Formula & Theory & Remark & Reaction energy (each species adsorbed separately) [eV] \\
\hline
surface reaction CH$_2$(ads) + O(ads) → CH(ads) + OH(ads) on Mo(110) & optB88-vdW//rev-vdW-DF2 & not checked against measurements & 0.35 \\